| Compound | Symmetry | Case | Functional | Result |
|---|---|---|---|---|
| CaOBr | No. 12 | freestanding sheet, 2 layers | rVV10 | m_h* (harmonic average over directions) 0.821 m0 |
| Pd3PtO2Cl4 | C2/m | - | DFT-HSE06 | m_h* (harmonic average over directions) 1.608 m0; E_mix (ref. Pd2OCl2 and Pt2OCl2, both I41/amd) -1.267 meV/atom |